First-principles data

We ran r2SCAN ΔSCF on a Se-on-Zn antisite (Se_{Zn}) in ZnSe (zinc monoselenide) (charge 0, atom: Se with 3 Zn at 2.37 to 2.38 Å, 3.3 Å from the defect) (remark: such values missed their lab check, which had only other elements) and found that its core-level Se 3d binding-energy shift (relative to the perfect crystal) is -0.83 eV, its initial-state part of the Se 3d shift (relative to the perfect crystal) is -0.89 eV and its final-state (screening) part of the Se 3d shift (relative to the perfect crystal) is 0.06 eV.